DFT results

Mg2Zn5STe6 in R3m, neutral point defect V_{Te} (site 1 of 6), 42-atom host supercell, chemical potentials taken from the elemental phases by r2SCAN meta-GGA => defect formation enthalpy ΔH_f 3.13 eV
ordered YSc1.5In1.5N4 in Cmm2, neutral point defect V_{Sc} (site 1 of 2), 32-atom host supercell, chemical potentials taken from the elemental phases by GAM (remark: doubtful: it includes the strain energy of another functional's geometry) => defect formation enthalpy ΔH_f 6.85 eV
ordered Ba0.5Ca0.5Pd5 in Pmmm, neutral point defect V_{Pd} (site 3 of 5), 24-atom host supercell, chemical potentials taken from the elemental phases by MACE-MPA-0 (machine-learned potential) => defect formation enthalpy ΔH_f 0.83 eV
InGaAl4Sb6 in P1, neutral point defect Sb_{Al} (site 2 of 4), 24-atom host supercell, chemical potentials taken from the elemental phases by HSE06 hybrid DFT (remark: doubtful: it includes the strain energy of another functional's geometry) => defect formation enthalpy ΔH_f 2.07 eV
CaPt4P2 in P42/mnm, neutral Ca-on-Pt antisite, 28-atom cell, from the pure elements by r2SCAN meta-GGA => defect formation enthalpy ΔH_f -0.92 eV
Ir2ZnAl in P4/mmm, neutral point defect V_{Ir}, 32-atom host supercell, chemical potentials taken from the elemental phases by HSE06 hybrid DFT (remark: doubtful: it includes the strain energy of another functional's geometry) => defect formation enthalpy ΔH_f 2.21 eV
Pt2CuGa in I4/mmm, neutral point defect Cu_{Pt}, 32-atom host supercell, chemical potentials taken from the elemental phases by DFT (PBEsol) => defect formation enthalpy ΔH_f 0.67 eV
Ir3RhAl6 in P3m1, neutral point defect V_{Al} (site 5 of 6), 30-atom host supercell, chemical potentials taken from the elemental phases by BLYP (remark: doubtful: it includes the strain energy of another functional's geometry) => defect formation enthalpy ΔH_f 2.25 eV
CdHgSe2 in P3m1, neutral Cd-on-Hg antisite (site 2 of 3), 36-atom cell, from the pure elements by HSE06 hybrid DFT (remark: doubtful: it includes the strain energy of another functional's geometry) => defect formation enthalpy ΔH_f -0.91 eV
D022 MoNi3 in I4/mmm, neutral point defect V_{Ni} (site 1 of 2), 36-atom supercell, Mo-rich conditions by DFT (PBEsol) => defect formation enthalpy ΔH_f 1.71 eV
Sc2IrCo3 in R-3m, neutral point defect Sc_{Ir}, 24-atom host supercell, chemical potentials taken from the elemental phases by PET-OMat-S (machine-learned potential) => defect formation enthalpy ΔH_f 2.30 eV
Mg3Pt3In2 in P6_3/mcm, neutral point defect Mg_{In}, 32-atom host supercell, chemical potentials taken from the elemental phases by MACE-MPA-0 (machine-learned potential) => defect formation enthalpy ΔH_f -0.71 eV